First-principles data

r2SCAN+rVV10 predicts that monoclinic SrCeP₂O₈ [C2/m, no. 12] has a total magnetic moment per atom of 0.00 μB per atom.
the bands' velocities (r2SCAN, with PBEsol's spin-orbit correction) gives tetragonal Mo₈Ta [I4/mmm, no. 139] a r²SCAN intraband plasma frequency with spin-orbit coupling correction, if any of 7.01 eV.
r2SCAN gives trigonal Ir₂PdF₉ [P321, no. 150] (remark: without scattering by electrons or spins) a lattice thermal conductivity along the a axis at 300 K from the Boltzmann transport equation with r2SCAN of 3.04 W/m-K, a b-axis lattice thermal conductivity at 300 K from the Boltzmann transport equation with r2SCAN of 3.04 W/m-K, a lattice thermal conductivity along [001] at 300 K obtained by solving the BTE with r2SCAN force constants of 5.38 W/m-K, an average LTC at 300 K excluding isotope scattering, from r2SCAN Boltzmann transport calculations of 3.84 W/m-K and a r2SCAN Boltzmann-transport lattice thermal conductivity κl along the best-conducting direction at 300 K of 5.38 W/m-K.
r2SCAN gives tetragonal La₂SbO [P4/nmm, no. 129] a r2SCAN superconducting coherence length in the clean limit of 946 nm, a clean-limit London penetration depth of 73 nm, a r2SCAN-calculated λ × mean-squared phonon energy of 179 meV² and an Allen-Dynes logarithmic average frequency ωln calculated with the r2SCAN functional of 13.1 meV.
r2SCAN gives rhombohedral Y₂Se [R3̄m, no. 166] a maximum atomic magnetic moment μ_max of 0.13 μ_B, a μ0M of 0.00 T, a spin polarization ratio at the Fermi energy (absolute value) of 0.00 % and an energy gain of the FM state over the most stable alternative spin configuration of -16 meV per magnetic atom.
r2SCAN predicts that an orthorhombic Rh₄NiCa₂B₄(021) slab [Fmmm, no. 69] (spin-restricted) has a surface formation energy of 1.92 J/m2.
r2SCAN gives tetragonal Ni₃Sc₂P₄ [P4̄m2, no. 115] a total magnetic moment per atom of 0.00 μB per atom.
r2SCAN gives a hexagonal ZnCa₂Ge₃(112̄1) slab [P6/mmm, no. 191] a surface formation energy of 0.68 J/m2.
r2SCAN gives a tetragonal Y₃Ge₆N₁₁(211) slab [P4bm, no. 100] (remark: may be polar) a surface formation energy of 1.69 J/m2.
Meep, on r2SCAN with the gap of HSE06 gives Ga7BN8 [Cm] an ER of the wire-grid polarizer (WGP) at 248 nm of 6.1 dB and a WGP transmittance at 248 nm of 81 %.
r2SCAN+rVV10 gives the (010) surface of Zn2BeO3 [Cmc21] an ionization potential (IP) of 6.36 eV.
r2SCAN+rVV10 gives La5Th3Sb8 [R-3m] a formation energy of -1.38 eV atom⁻¹.
HSE06 predicts that triclinic V₂TaO₆ [P1, no. 1] (remark: without scattering by spins) has a lattice contribution to the a-axis thermal conductivity at 300 K (HSE06 + BTE) of 10.91 W/m-K, a phononic thermal conductivity κph parallel to the crystallographic b axis at 300 K from the BTE at the HSE06 level of 9.15 W/m-K, a BTE-predicted c-direction phonon thermal conductivity κph at 300 K in HSE06 of 11.02 W/m-K, a κL,avg (300 K, isotopically pure, BTE, HSE06) of 10.21 W/m-K and a highest principal lattice thermal conductivity at 300 K from the Peierls–Boltzmann equation with the HSE06 hybrid functional of 11.37 W/m-K.
r2SCAN gives orthorhombic PtMo₅Ta₆ [Immm, no. 71] a shear modulus of elasticity of 107 GPa and a modulus of elasticity in tension of 280 GPa.
r2SCAN predicts that the (105) surface of LiSc3O4 [I4/mmm] has a work function of 2.59 eV.
a photodiode's simulation (drift-diffusion, with HSE06's gap and AMSET on r2SCAN's bands) predicts that hexagonal InYO₃ [P6₃cm, no. 185] has a photodiode quantum efficiency (QE) at 193 nm of 100 %.
r2SCAN gives orthorhombic ScGe₂ [Cmcm, no. 63] a shear modulus of elasticity of 60 GPa and a modulus of elasticity in tension of 147 GPa.
r2SCAN gives cubic GaTi₆Sb [Pm3̄, no. 200] a compression modulus of 117 GPa.
r2SCAN gives the (100) surface of LiGaGe2Te6 [Cc] a surface formation energy of 0.23 J/m2.
the Wannier-Mott model (on r2SCAN's masses and permittivity) gives orthorhombic MgB₄ [Pnma, no. 62] a Wannier-Mott exciton binding energy of 0.023 eV and a Wannier-Mott exciton radius of 30.1 Å.
r2SCAN predicts that BeTe [F-43m] has a ρ of 5.01 g/cc, an energy above the convex hull of competing phases of -465 meV atom⁻¹ and a cohesive energy of 3.50 eV atom⁻¹. Experimentally, it has a density of 5.09 g/cm³ (zincblende, calculated (X-ray) density) and a cohesive energy of 661 kJ/mol (heats of formation).
r2SCAN predicts that a tetragonal ZnZr₂(213) slab [I4/mmm, no. 139] has a surface formation energy of 1.77 J/m2.
r2SCAN gives rhombohedral Zr₅C₄N [R3̄m, no. 166] a shear modulus of elasticity of 179 GPa and a modulus of elasticity in tension of 428 GPa.
r2SCAN gives hexagonal SnAl₂Au₂ [P6₃/mmc, no. 194] a total magnetic moment per atom of 0.00 μB per atom.